Computed values

crystal  space group  case  functional  remark  result
Al(CH3)3F(ads) → Al(CH3)3(ads) + F(ads) on the Pt(111) surface  -  -  rev-vdW-DF2  this method puts whole depositions too far uphill; a bond is so stretched that an adsorbate may be little more than its pieces  reaction energy with each species adsorbed separately 1.68 eV
amorphous In-Zn oxide (In:Zn = 2:1)  -  In atom (bonded to 4 O and 2 H; to 5 O without the defect; 1.85 Å from the defect) at an O vacancy holding two H (charge 0; as two H on metals; the missing O was bonded to 3 In and 1 Zn; nearest metals In at 2.0 Å, In at 2.1 Å, In at 2.4 Å, Zn at 2.7 Å and In at 3.3 Å)  r²SCAN  not checked against measurements; a learned potential made the glass; with the core hole its sign may differ  In 1s binding energy shift without final-state effects, relative to the In average in the defect-free film -0.30 eV; initial-state ΔBE(In 1s) vs. the same atom without the defect 0.06 eV
crystalline GaF3  R-3c  etch reaction GaF3(s) + NH3(g) → GaF2(NH2)(g) + HF(g)  RPBE//r²SCAN+rVV10  only r2SCAN+rVV10 has a lab check's verdict  overall reaction energy, normalized per atom removed 1.42 eV
cubic Y2O3  Ia-3  Ca on Y's site next to a vacancy of O, charge +1, on the Y site with 6 O at 2.28 Å, atom: O with 3 Y at 2.24 to 2.29 Å and 1 Ca at 2.33 Å, 2.3 Å from the defect  r²SCAN  -  net Bader charge on O in the ground state -1.48 e; shift in the QTAIM atomic charge of O from its value in the defect-free crystal -0.01 e
superlattice of alternating (111) layers of rock-salt MgO and BeO  -  4 cation layers alternating with 2, no applied stress, P21/m space group  GGA-PBEsol  not checked against measurements  lowest zone-center optical phonon frequency of the 48-atom cell without LO-TO splitting 114 cm^-1; highest Γ-point optical phonon frequency (48-atom cell, without LO-TO splitting) 1041 cm^-1
V_O near the amorphous-Al2O3/SnO(001) interface  -  at a depth of 2.6 Å in amorphous Al2O3 from interface 2, 3-fold coordinated by Al  r²SCAN+rVV10  one site in one model; one charge is only metastable; the same calculation in HSE06 missed its lab check  defect transition level (+1/0) above E_V of SnO -0.37 eV
quartz (silica)  No. 154  copper–carbon complex (Cu(i)–C(O)), charge +2, spin 1/2, about C1 symmetry, nucleus: O with 2 Si at 1.68 to 1.69 Å and 1 Cu at 1.86 Å, 2.54 Å from the atom with the most spin  HSE  may be spin-contaminated  ¹⁷O principal hyperfine coupling constant (smallest in magnitude) 14.7 MHz; ¹⁷O principal hyperfine coupling constant (middle by magnitude) 17.2 MHz; principal component of A(¹⁷O) with the largest absolute value 35.9 MHz; core-polarisation term of the isotropic ¹⁷O HFCC -3.29 MHz
the gas-phase protolysis GeCl4 + CH3CH(CH3)OH → GeCl3OCH(CH3)2 + HCl  -  -  PBE0-D3(BJ)//ωB97X-D3(BJ)  the same calculation in ωB97M-V missed its lab check on activation energies  enthalpy of the singlet transition state relative to the separated reactants at 298 K 53.0 kJ mol⁻¹
non-crystalline In–Ga–Zn oxide with [In]:[Ga]:[Zn] = 2:3:1  -  O atom (bonded to 2 In and 2 Zn; 3.07 Å from the defect) at interstitial H (charge +1; as a hydroxyl; nearest metals Ga at 2.6 Å, Zn at 2.6 Å, In at 2.7 Å, In at 2.7 Å and In at 2.7 Å)  LAK on r²SCAN geometries  such values missed their lab check; a learned potential made the glass; the structure isn't a minimum in HSE06; includes a lasting rearrangement of the glass  ¹⁷O NMR quadrupolar coupling parameter C_Q 2.80 MHz
atomic N adlayer on Rh(100)  -  periodic surface cell of 1.16 square nanometres  rev-vdW-DF2  -  work function Φ at 0.9 nm⁻² 5.42 eV; layer-averaged Bader charge of the adsorbates at a surface density of 0.9 nm⁻² -0.78 e; work function Φ at 3.4 nm⁻² 5.54 eV; layer-averaged Bader charge of the adsorbates at a surface density of 3.4 nm⁻² -0.79 e; work function Φ at 5.2 nm⁻² 5.59 eV; layer-averaged Bader charge of the adsorbates at a surface density of 5.2 nm⁻² -0.80 e
Al-doped MgZnO2 (Pmc2₁), 6.25% Al_Zn, 1.3×10²¹ cm⁻³  -  ordered alloy, periodic dopants in charge state q = 0, undoped lattice parameters from r2SCAN, w/o SOC  r²SCAN  not checked against measurements  relative band velocity at E_F (doped/undoped, with the dopant-array band-folding correction) 1; unfolded spectral weight at the Fermi wave vector k_F 99 %; Al contribution to the band at the Fermi level 0.7 %; percentage contribution of the replaced atom to the undoped band at the Fermi level 1.9 %
trinickel aluminide (Ni3Al)  No. 221  site-exchange disorder, S = 0.49 on a scale from 0 (random) to 1 (ordered), ferromagnetic start, no lattice vibrations, directional average  r²SCAN + Kubo-Greenwood on PBEsol geometries  not checked against measurements; spin-orbit coupling, which is left out, would probably raise it; any ferromagnetism of this host is weak, and may not be real; this functional tends to overestimate metals' moments  residual resistivity ρ_↑ of the spin channel parallel to the initial magnetic moments 88 μΩ·cm; spin-resolved residual resistivity for spin opposite to the starting magnetization 200 μΩ·cm
baddeleyite (zirconia)  -  nitrogen–lanthanum complex (N(O)–La(Zr)), charge +1, spin 1/2, on the O site with 3 Zr at a mean 2.09 Å, about C1 symmetry, nucleus: Zr with 7 O at 2.04 to 2.31 Å, 3.15 Å from the atom with the most spin  PBEsol on HSE06 geometries  the isotropic part lacks core polarization  axial hyperfine parameter b of ⁹¹Zr (defined by A∥ = a + 2b) -3.30 MHz
amorphous In-Zn oxide (In:Zn = 5:1)  -  O atom (bonded to 2 In and 1 Zn; 3.25 Å from the defect) at interstitial H (charge -1; as H on metal; nearest metals In at 1.8 Å, In at 2.3 Å, In at 2.4 Å, In at 3.6 Å and In at 3.7 Å)  HSE06 on r²SCAN geometries  such values missed their lab check; a learned potential made the glass; usually not the lowest form at this charge; includes a lasting rearrangement of the glass  ¹⁷O NMR quadrupolar coupling parameter C_Q 3.92 MHz
initially clean Mo(100) with 7.6 N atoms added per nm²  -  recoil ejection of Mo from the surface, outward normal kick of 7.991 eV, Mo site with 9 Mo-Mo and 4 Mo-N bonds to the surface, 0.35 Å down from the uppermost atom, 0.79 nm² surface cell at 0 K, one trajectory  r²SCAN molecular dynamics  -  normal kinetic energy of the Mo atom at 14.45 fs 6.96 eV; normal kinetic energy of the Mo atom at 26.89 fs 5.83 eV; normal kinetic energy of the Mo atom at 43.38 fs 4.08 eV; normal kinetic energy of the Mo atom at 63.03 fs 2.44 eV; normal kinetic energy of the Mo atom at 88.29 fs 1.58 eV; normal kinetic energy of the Mo atom at 119.17 fs 1.08 eV
ZrC  Fm-3m  (111) surface, 16.3 Å slab, with a stepped cut in a cell of 6.66 × 6.66 Å at 60°, for the Zr atom 1.45 Å below the outermost atom  r²SCAN  may depend on the slab's thickness; r2SCAN probably overstates the clean faces' magnetism; the clean faces are a reconstruction, which may need heat to form  Bader effective charge Q 1.67 e; site-resolved magnetic moment 0.10 μB